Computed values

compound & symmetry & method & formation energy from the elements [eV atom⁻¹] \\
\hline
GaCrV2O6 & R3 & r²SCAN+U & -2.37 \\
monoclinic Li5Mn4O10 & #5 & r²SCAN+U & -2.09 \\